- amorphous indium gallium oxide with an atomic In:Ga ratio of 2:1, O atom (bonded to 4 In at 2.13 to 2.26 Å), pristine, quenched model 5: r2SCAN (remark: such values missed their lab check; a learned potential made the glass) quadrupole coupling C_Q of ¹⁷O 2.05 MHz, field-gradient asymmetry η 0.12
- amorphous indium zinc oxide with an atomic In:Zn ratio of 5:1, O atom (bonded to 3 In; 3.46 Å from the defect) at interstitial H (charge -1; as a hydroxyl; nearest metals Zn at 2.3 Å, Zn at 2.6 Å, In at 2.7 Å, In at 2.7 Å and In at 3.0 Å): HSE06 on r2SCAN geometries (remark: such values missed their lab check; a learned potential made the glass; it may ionize in a larger cell; metals trap two of the electrons, and in HSE06 such forms are almost never as stable as charge +1; includes a lasting rearrangement of the glass) quadrupole coupling C_Q of ¹⁷O 5.89 MHz
- amorphous gallium zinc oxide with an atomic Ga:Zn ratio of 2:1, O atom (bonded to 2 Ga and 1 Zn at 1.82 to 1.93 Å), pristine, quenched model 6: r2SCAN (remark: such values missed their lab check; a learned potential made the glass) quadrupole coupling C_Q of ¹⁷O 3.63 MHz, field-gradient asymmetry η 0.05
- amorphous In-Ga-Zn-O (In:Ga:Zn = 1:3:6), O atom (bonded to 1 Ga and 3 Zn; 3.00 Å from the defect) at an O vacancy holding one H (charge +1; as H on metal; the missing O was bonded to 1 Ga and 2 Zn; nearest metals Zn at 1.8 Å, Ga at 1.8 Å, Ga at 2.8 Å, Zn at 2.9 Å and Zn at 3.4 Å): LAK on r2SCAN geometries (remark: such values missed their lab check; a learned potential made the glass; the sign means little, as η is near 1) quadrupole coupling C_Q of ¹⁷O -3.01 MHz
- amorphous In-Ga-Zn oxide (In:Ga:Zn = 2:3:1), O atom (bonded to 3 Ga; 3.49 Å from the defect) at an O vacancy holding one H (charge -1; as H on metal; the missing O was bonded to 1 In, 2 Ga and 1 Zn; nearest metals In at 1.6 Å, Ga at 2.0 Å, Ga at 2.1 Å, Zn at 2.7 Å and Ga at 3.5 Å): r2SCAN (remark: such values missed their lab check; a learned potential made the glass; it may ionize in a larger cell; metals trap two of the electrons, and in HSE06 such forms are almost never as stable as charge +1) quadrupole coupling C_Q of ¹⁷O 4.89 MHz, field-gradient asymmetry η 0.38
- amorphous InGaZnO4 cooled from the melt at 3 K/ps, O atom (bonded to 2 In and 1 Ga; 2.74 Å from the defect) at an O vacancy holding one H (charge +1; as H on metal; the missing O was bonded to 2 In and 2 Zn; nearest metals Zn at 1.9 Å, In at 2.0 Å, Zn at 2.3 Å, In at 2.4 Å and Ga at 3.4 Å): r2SCAN (remark: such values missed their lab check; a learned potential made the glass; the sign means little, as η is near 1) quadrupole coupling C_Q of ¹⁷O 3.33 MHz, field-gradient asymmetry η 0.94
- amorphous Ga-Zn oxide (Ga:Zn = 5:1), O atom (bonded to 3 Ga; 3.24 Å from the defect) at an O vacancy with one H 2.1 Å away (charge -1; as H on metal; the missing O was bonded to 3 Ga; the metals nearest to the vacant site are Ga at 1.5 Å, Ga at 1.6 Å, Ga at 2.1 Å, Ga at 3.2 Å and Zn at 3.3 Å): LAK on r2SCAN geometries (remark: such values missed their lab check; a learned potential made the glass; metals trap two of the electrons) quadrupole coupling C_Q of ¹⁷O 5.03 MHz
- amorphous In-Ga-Zn-O (In:Ga:Zn = 1:1:2), O atom (bonded to 2 In and 1 Ga at 1.88 to 2.10 Å), pristine, quenched model 8: HSE06 on r2SCAN geometries (remark: such values missed their lab check; a learned potential made the glass) quadrupole coupling C_Q of ¹⁷O 4.14 MHz